DFT results

V5FeRu2 (space group Cmmm) by DFT (r2SCAN) → mean distance from Fe to its 8 nearest neighbours 2.554 Å